Simulation summary

transition-state theory on optB88-vdW//r2SCAN+rVV10 predicts that MoF6 adsorbed on disordered RuO2 layer on Ru(0001), with 3.8 OH per nm² (a model of ruthenium's native oxide) (1.57 nm² cell, gas at 10 Pa) (remark: not checked against measurements; a structure isn't fully relaxed; its electronic state is in doubt; one patch of a glass that a learned potential made; the reference surface relaxed to a lower form) has a log10 of the equilibrium fractional coverage by the intact molecule, ignoring reactions (250 °C) of -1.0.
r2SCAN on r2SCAN+rVV10 geometries predicts that a C atom (in CH3; bonded to 3 H, and to 3 Cu of the surface) of reacted (3-dimethylaminopropyl)dimethylindium (split into C6H15InN (on Cu) and CH3 (on Cu)) on bare Cu(111) (coverage 1.14 per nm²) (remark: other products may be lower) has a Bader charge of C (ground state) of -0.40 e, a Bader charge of C (with the core hole, counting its charge) of -1.21 e and an adsorbate's gain of Bader electrons with the core hole (which overstates the charge transfer) of 0.68.